First-principles data

We ran OFR2 on TiRhAg2 (I4/mmm) (at 4.5 GPa) and found that its density of electronic states g(E) within roughly 0.2 eV on either side of the Fermi level is 0.423 states/eV per atom and its avg. Fermi velocity v_F is 3.996 10⁵ m/s.
When NbOsSb (F-43m) is calculated with DFT-HSE06, the electron effective mass m* is 0.30 m₀.
We ran r²SCAN+D3(BJ)-ATM on MgAl2Se4 (P-42m) and found that its formation energy per atom is -1.14 eV atom⁻¹.
We ran DFT-r2SCAN on Ti6O (P-31m) (under uniaxial strain of +2.4% in the [0001] direction) and found that its strain averaged over the two transverse directions is -0.513 %.
When Ta2WIr (Fm-3m) is calculated with DFT-HSE06, the density of electronic states g(E) within roughly 0.2 eV on either side of the Fermi level is 0.531 states/eV per atom, the avg. Fermi velocity v_F is 5.078 10⁵ m/s, the Hill shear modulus is 133.3 GPa, the Young's modulus E in the Hill approximation is 345.8 GPa, the single-crystal elastic constant C11 is 457.9 GPa and the single-crystal elastic constant C12 is 196.3 GPa.
We ran DFT-PBEsol on Fr2Na3I2Br3 (C2/m) and found that its formation energy per atom is -1.61 eV atom⁻¹.
When B7NAs6 (R3) is calculated with r²SCAN+D4, the mean high-frequency relative permittivity is 9.255, the static refractive index n(0) averaged over directions is 3.042 and the linear birefringence (e-ray index minus o-ray index) is 0.013.
When Al3PAs2 (Imm2) is calculated with DFT-r2SCAN (remark: doubtful), the electron effective mass m* is 0.32 m₀.
When Sc2InYN4 (Cmmm) is calculated with DFT-PBEsol, the bulk elastic modulus is 191 GPa.
When Ga2O3 (Pbcn) (-0.5% biaxial strain in the (010) plane) is calculated with DFT-PBEsol, the theoretical E_g is 2.47 eV. Measurements on unstrained Ga2O3 (C2/m) find a band gap of 4.9 eV (direct).
We ran DFT-r2SCAN on MnRuRhGe (F-43m) and found that its magnetic moment is 1.02 μB per atom.
When TlInSeCl6 (I-4) is calculated with evGW@r²SCAN, the theoretical smallest direct gap is 4.648 eV.
When SnCd4Se5 (I-4) (biaxially strained by +2% in the (001) plane) is calculated with DFT-PBEsol, the atomic volume is 30.0 Å³/atom.
When NbSn3S8 (P-3m1) (at 0.5 GPa) is calculated with DFT (LDA), the density of electronic states g(E) within roughly 0.4 eV on either side of the Fermi level is 0.311 states/eV per atom.
When CdBi3N (Pm-3m) is calculated with PBEsol+SOC, the density of electronic states g(E) within roughly 0.2 eV on either side of the Fermi level is 0.596 states/eV per atom.
We ran DFT (LDA) on Tl4As3Bi (P-43m) and found that its Poisson's ratio (Hill) is 0.350, its aggregate compressional wave velocity V_P is 2.846 km/s, its transverse elastic wave velocity in the polycrystal is 1.368 km/s and its Θ_D (elastic) is 145.2 K.